Calculated properties

Within PBE, Li2TaNbS6 (R3) (-1% biaxial strain in the (0001) plane) (remark: doubtful) is found to have a total (electronic + ionic) dielectric constant of 78.9. Sc2GaAl2N5 (R-3m, #166) (constrained to the Sc2InAl2N5 lattice) was studied in PBEsol, where its total (electronic + ionic) dielectric constant equals 64.8. Within PBE, wurtzite ZnSe (P63mc, #186) (remark: doubtful) is found to have a total (electronic + ionic) dielectric constant of 10.4. Experiment gives ZnSe (F-43m) a static permittivity of 9.1 (unclamped). LiF (+0.8% uniaxial deformation along [001]) was studied in LDA, where its total (electronic + ionic) dielectric constant equals 8.0. As measured, unstrained LiF (Fm-3m) has a static permittivity of 8.8.